[DFT-PBE] Na2InGa3O6, sheet (remark: doubtful): ionization potential = 4.34 eV
[DFT-PBEsol] Hf5C2N3 (space group R-3m), (100) surface, 8.3 Å film (remark: doubtful: it includes the strain energy of another functional's geometry): specific surface energy = 3.92 J/m^2
[PBE0@PBE] Ca2SrF6, (110) surface slab, about 10 Å thick ({111} on the underlying cubic axes), with Cl for the outermost F: computed E_g = 7.58 eV
[DFT (LDA)] chalcopyrite InCuSe2 (110) (space group I-42d, tetragonal), 8.2 Å film: computed E_g = 0.61 eV [expt.: bulk InCuSe2 (I-42d): band gap = 1.04 eV (298 K)]
[DFT-HSE06] Sn2SiGe (space group Imm2), (110) surface, 12.4 Å film, hydrogen-capped: computed E_g = 1.14 eV
[PET-MAD-S 1.6 (machine-learned potential)] TaNbN2 (space group P-6m2): V/N = 10.6 Å^3/atom
[PW91] ordered Ge0.375Si0.625 (space group R3m, rhombohedral), B-for-Si substitution (site 1 of 5), 1 in 20: computed largest energy gap near the Fermi level = 0.385 eV, computed energy of the lowest unoccupied state relative to the highest occupied state = 0.000 eV
[DFT-PBEsol] Ga4Ti5 (space group P63/mcm, hexagonal): a = 7.778 Å, c-axis length = 5.331 Å [expt.: a = 7.861, c = 5.452 Å (Ga4Ti5 type)]